Simulation summary

## a-InGaZnO4 model prepared by cooling at 270 K/ps, Ga atom (with a share of the trapped electrons; neighbours O at 1.89, 1.92, 2.09 and 2.28 Å; nearest metal In at 3.01 Å; 1.72 Å from the defect) at an O vacancy (charge 0; the missing O was bonded to 2 In and 1 Ga; nearest metals Ga at 1.7 Å, In at 2.0 Å, In at 2.5 Å, Zn at 2.9 Å and In at 3.0 Å)
HSE06 on r2SCAN geometries results
remark: such values missed their lab check; a learned potential made the glass
quadrupole coupling C_Q of ⁷¹Ga: 17.5 MHz
field-gradient asymmetry η: 0.44